| Compound | Method | Remark | Calculated band gap of the dielectric [eV] |
|---|---|---|---|
| Nb0.7Zr0.3O2.35/4H-SiC | dielectric-dependent PBE0 | a learned potential made the glass | 5.32 |